Simulation summary

With G0W0+BSE, we obtain for Pb2H7NS (space group Cc) an exciton binding energy (lowest direct state) of 0.377 eV, a first bright exciton energy EX of 2.717 eV and a refractive index n at 589 nm with electron-hole interaction of 2.832.
With r²SCAN, we obtain for SrCu2O3 (space group Cmmm) (+3% uniaxial strain along [001]) a longest Cu bond length in the first coordination shell of 1.964 Å and a mean ε_trans of -0.245 %.